First-principles data

[r2SCAN + spin-orbit coupling] chalcopyrite copper indium telluride (remark: The undoped crystal's own electrons and holes change the coefficient by 10 μV/K or more up to 10¹⁸ per cm³ at 600 K and up to 10¹⁹ at 900 K, and the second set's often at heavier doping and lower temperature too. Those values, of which some even have their sign reversed, hang on the gap, and on giving electrons and holes the same relaxation time. r2SCAN usually makes a gap too narrow. HSE06 gives these bands a gap of 0.80 eV): undoped carriers of each sign (300 K) = 5.2e+15 per cm³, undoped carriers of each sign (600 K) = 3.3e+17 per cm³, undoped carriers of each sign (900 K) = 2.2e+18 per cm³
[r2SCAN+U] Ca4CoO6 (R-3c, rhombohedral) (remark: without LO-TO splitting): highest zone-center phonon frequency = 585 cm⁻¹
[r2SCAN and r2SCAN+rVV10] CsNaS (P4/nmm, tetragonal): static dielectric constant = 8
[r2SCAN+rVV10] BaAgScSe3 (Cmcm, orthorhombic): rms displacement along one axis at 0 K (Ag) = 0.046 Å, rms displacement along one axis at 0 K (Ba) = 0.041 Å, rms displacement along one axis at 0 K (Sc) = 0.052 Å, rms displacement along one axis at 0 K (Se) = 0.044 Å